At the LDA level, PbCd2SeTe2 (No. 8) shows an orientationally averaged effective hole mass (harmonic average) of 0.570 m_0. At the WC level, AuBiS2 (No. 166) shows an orientationally averaged effective hole mass (harmonic average) of 0.581 m_0. According to HSE12+SOC, In2WO6 (No. 162) (remark: doubtful) has an orientationally averaged effective hole mass (harmonic average) of 1.218 m_0. At the r2SCAN+SOC level, SnC5Si2 (No. 82) shows an orientationally averaged effective hole mass (harmonic average) of 0.443 m_0. According to OFR2, Sn2TeSe6 (C2/m) (remark: doubtful: the gap is so narrow that the bands may be inverted) has an orientationally averaged effective hole mass (harmonic average) of 0.560 m_0. At the PBEsol level, SrPbMo2O8 (No. 82) shows an orientationally averaged effective hole mass (harmonic average) of 1.972 m_0, a GH of 29.51 GPa, a Young's modulus (Voigt–Reuss–Hill average) of 78.06 GPa, a highest phonon frequency at q = 0 for the cell used in the calculation of 871.6 cm-1, an E_mix (ref. PbMoO4 and SrMoO4, both I41/a) of -0.508 meV per atom and a νH of 0.323. According to revTPSS, Pb5SnSe3Te3 (No. 156) (remark: doubtful) has an orientationally averaged effective hole mass (harmonic average) of 0.115 m_0. According to HSE06, HgSiF6 (R-3) (remark: doubtful) has an orientationally averaged effective hole mass (harmonic average) of 2.838 m_0.